Computed values

- the gas-phase dissociative ionization e⁻ + MoSCl3 → MoCl3⁺ + S + 2 e⁻: PBE0-D3(BJ)//ωB97X-D3(BJ) (remark: not checked against measurements) thermochemical onset at 0 K 12.93 eV
- reactant complex of the gas-phase ligand exchange Rh(CH2CHCHCH2)Cp + AlCl3 → Rh(CH2CHCHCH2)Cl + AlCpCl2, singlet state: ωB97X-D3(BJ) distance between the Al and C atoms that become bonded in the reaction 2.91 Å, aluminum-carbon bond order from Mayer analysis for the bond that the reaction forms 0.06
- gas-phase reaction Ru(EtCp)(dmpd) → Ru(EtCp) + dmpd, dmpd: 2,4-dimethylpentadienyl: ωB97M(2)//PBE0-D3(BJ) (remark: not checked against measurements; far from the other functionals) bond strength as the dissociation enthalpy at T = 298 K 561.2 kJ mol⁻¹
- LuNiC2 (Amm2): r²SCAN (remark: not checked against measurements; the lattice has imaginary phonons at 295 K in one or more functionals) open-sheet share of the Fermi surface area 100 %
- H3PO4-induced splitting of Si(OSiH3)2F-OSiH3 (SiO2 model cluster) at its Si–O bond with H3O⁺ as co-reactant under aqueous conditions, 3 more waters included explicitly, 1 mol dm⁻³ etchant with its components already associated, proceeds associatively: ωB97M-V/SMD//B3LYP-D4 (remark: this method missed its lab check) electronic energy ΔE of the prereaction complex referenced to the free reactants -48.0 kJ mol⁻¹, electronic energy of the Si–O bond-forming first transition state with respect to the separated reactants -23.9 kJ mol⁻¹, relative electronic energy of the first intermediate (adduct, separated reactants = 0) -32.7 kJ mol⁻¹, relative electronic energy of TS2 (H transfer, separated reactants as zero) -7.8 kJ mol⁻¹, E_elec rel. to isolated reactants (2nd intermediate, adduct) -12.6 kJ mol⁻¹, ΔEel of the Si–O bond-breaking transition state TS3 vs. separated reactants -9.2 kJ mol⁻¹
- low-density a-InGaZnO4 model with ρ = 5.53 g·cm⁻³, O atom (bonded to 3 In and 1 Zn at 2.06 to 2.20 Å), sample 8, generated by quenching, no defect introduced: HSE06 on r2SCAN geometries (remark: such values missed their lab check; a learned potential made the glass) ¹⁷O QCC (C_Q) -2.15 MHz
- interstitial F in a stack of amorphous SiO2 sandwiched between W(110) electrodes, with an excess of 1.8 O per nm², d = 1.6 Å from the electrode's outermost plane, interface 1, 8.8×10¹³ cm^-2: r²SCAN (remark: one site in one model) defect-to-electrode electron transfer (Bader charge analysis) -0.67, shortest bond length of the F atom, to W 2.12 Å, QTAIM atomic charge of F -0.74 e
- (2×1)-reconstructed Si(100) surface with one Si–NH2 and one Si–H per dimer, all Si–NH2 on the same side of the row, Cl atom (in Cl3Hf; bonded to Hf; one of 3 alike) of the adsorbed product of the step N-H* + HfCl4 → N-HfCl3* + HCl, adsorption density 0.85 nm⁻²: r2SCAN ΔSCF on r2SCAN+rVV10 geometries (remark: its lab check passed, but had no case like this; the product may have lower forms) Cl 2p3/2 binding energy (referenced to the vacuum level of the adsorbate-free surface, calibrated to one measured line) 202.58 eV
- zirconium(III) nitride (Fm-3m): RPBE on rescaled r2SCAN geometries (remark: not checked against measurements) area-normalised bulk conductance in the ballistic limit ([011] direction, 300 K) 1.11 ×10¹⁵ S/m²
- NH3 adsorbed on Mo(110) with an F precoverage of 10.7 nm⁻², surface cell area 1.12 nm²: optB88-vdW//rev-vdW-DF2 (remark: the same calculation in rev-vdW-DF2 missed its lab check on clean surfaces; the layer has a lower arrangement that the search missed) surface binding energy of the adsorbate, Eb (negative if bound) -1.30 eV, E_ads − E_ads(clean surface), positive if weaker -0.18 eV
- pseudomorphic Zr on TiN(111) with a full monolayer of O on the next N sites: RPBE (remark: the same calculation in r2SCAN+rVV10 missed its lab check on wetting; an idealized termination) energy per atom to add ML 1, referenced to strain-free bulk metal (negative if wetting) 0.73 eV, ΔEf (ML 2) per atom vs. unstrained bulk metal -0.08 eV, ΔEf (ML 3) per atom vs. unstrained bulk metal 0.16 eV, difference in surface energy between the 1 ML-covered and clean substrate, film atoms referenced to the bulk metal 1.52 J/m², energy released per atom on forming the first monolayer from free gas-phase atoms (positive if exothermic) 4.92 eV
- wz-ZnO with Mg on 50% of all cation sites, ordered into alternate cation layers along c, mechanically free, Zn24Mg24O48 cell, homogeneous polarity inversion along the layered hexagonal pathway: r2SCAN+rVV10 (remark: not checked against measurements) ferroelectric switching energy barrier 33.2 meV per formula unit, energy of the switched state relative to the initial state, with the dopant sites unchanged 0.0 meV per formula unit
- a-As2Se3, reaction As-Se + H2O → As-OH + H-Se of one molecule with one As-Se bond, at one 2.4 Å bond picked as typical, with the attacked As bonded to 3 Se, and the leaving Se to 1 Se and 1 As at an angle of 97° to the bond: PBE0-D3(BJ) on r2SCAN+rVV10 geometries (remark: barely checked against measurements; a learned potential made the glass; probably about 0.2 eV too low, to judge by coupled cluster on molecules) relative TS energy ΔETS (w.r.t. the gas-phase reactant and guest-free glass) 1.27 eV, E_act with respect to the molecule's most favorable state next to the bond 1.78 eV
- rhombohedral Sb2Te3 (R-3m), P on Sb's site, with the pure elements as reservoirs: r2SCAN+rVV10 with HSE06 band edges (remark: an unsure finite-size correction; not checked against measurements) defect formation energy at mid-gap 0.94 eV, favored charge state for the Fermi level at the gap center 0.00 e
- amorphous In-Ga-Zn oxide (In:Ga:Zn = 3:2:1), H atom (neighbours Zn at 1.74 Å (which has 3 O), Ga at 1.76 Å (4 O); nearest O at 2.54 and 2.63 Å) at an O vacancy holding one H (charge 0; as H on metal; the missing O was bonded to 1 In, 1 Ga and 1 Zn; nearest metals Ga at 1.9 Å, In at 2.0 Å, Zn at 2.3 Å, In at 2.8 Å and Ga at 3.0 Å): LAK on r2SCAN geometries (remark: a learned potential made the glass; it may ionize in a larger cell; this form is never the stable one in HSE06) local s spin magnetization inside the PAW sphere 0.011 electrons
- gaseous Ru(CO)4(py), py: pyridine: PBE0-D3(BJ) electric dipole moment 6.92 D, HOMO eigenvalue -6.05 eV, computed H-L gap 3.96 eV, ZPE 326.6 kJ mol⁻¹, entropy at 298 K and standard pressure 529 J/(mol K), harmonic wavenumber of the strongest infrared band 2051 cm⁻¹
- dissociative electron attachment to gas-phase GaCl yielding Cl⁻ and Ga: ωB97M-V//ωB97X-D3(BJ) (remark: not checked against measurements) thermochemical onset at 0 K 1.17 eV
- monoclinic HfO2 (P21/c), Al on Hf's site next to interstitial H, charge -2, atom: Hf with 7 O at 2.07 to 2.32 Å and 1 H at 2.12 Å, 2.1 Å from the defect: r2SCAN ΔSCF (remark: such values missed their lab check, which had only other elements; the frozen core may make Hf's shifts 10 to 20% too large) ΔEB(Hf 4f) relative to the perfect crystal -0.69 eV, Hf 4f initial-state CLS vs. defect-free bulk -0.55 eV, final-state contribution to the Hf 4f core-level shift relative to the perfect crystal -0.14 eV
- InAs (F-43m), interstitial Na at the antiphase boundary on (110), after sliding sideways from the ideal structure, charge +1: r²SCAN (remark: not checked against measurements) segregation energy for the most stable site in the planar fault, with negative values meaning binding 0.071 eV, ΔE_seg (most favorable site near the fault, negative = segregation favored) -0.020 eV
- beta-Ga2O3 (C2/m), Re on Ga's site, on the 4i site with 6 O neighbours at a mean 2.00 Å, in the growth that favours it most, with chemical potentials relative to the elements of 0 eV for Re and -1.52 eV for Ga: r2SCAN with HSE06 band edges (remark: an unsure finite-size correction; not checked against measurements) charge-state +4 formation energy (EF at the VB maximum) -5.38 eV, charge-state +3 formation energy (EF at the VB maximum) -5.00 eV
- [Cu(C4H5O6)(H2O)5]⁺ cation in water, octahedral, doublet, ligand bound by 1 carboxyl O, protonated at alcohol O ×2 and carboxyl O; ligand, in any protonation state: L-tartrate: B3LYP-D4/C-PCM with no outer waters bond distance d(O–H) for the H with the most positive atomic charge 0.972 Å, zero-point energy 596.9 kJ mol⁻¹, coordination number of the Cu center 6
- amorphous In-Ga-Zn oxide (In:Ga:Zn = 4:1:1), nearest metal to an H on metal at interstitial H (charge -1): LAK ΔSCF on r2SCAN geometries (remark: not checked against measurements; a learned potential made the glass; without the cell's charged background, about 0.2 eV higher per unit of positive charge; some sites aren't minima in HSE06; some sites include a lasting rearrangement of the glass; most sites probably have a lower form) In 3d core-level shift (CLS) averaged over 11 In sites and referenced to the mean In binding energy in the defect-free film -0.10 eV, ΔEB(In 3d) relative to the In average in the defect-free film (minimum of 11 In sites) -0.42 eV, maximum ΔEB(In 3d) over 11 In-occupied sites, referenced to the mean for In in the defect-free film 0.19 eV, ΔEB(In 3d) averaged over the 5 sites with a first coordination shell of 4 O and 1 H, measured from the mean In value in the film without defects -0.08 eV, ΔEB(In 3d) averaged over the 6 sites with a first coordination shell of 5 O and 1 H, measured from the mean In value in the film without defects -0.12 eV
- gaseous C3F6, name: hexafluoropropene: ωB97X-D3(BJ) minimum C-F bond length 1.311 Å, length of the longest C–F bond 1.342 Å, smallest carbon-carbon bond distance 1.326 Å, maximum C-C bond length 1.503 Å
- Ti2AlN (P6_3/mmc): PBEsol + Boltzmann transport (remark: the same calculation in r2SCAN missed its lab check) ρa(673 K), phonon-limited 43.2 micro-ohm cm, ρc(673 K), phonon-limited 59.3 micro-ohm cm, ρph,avg at 673 K (average over directions) 47.5 micro-ohm cm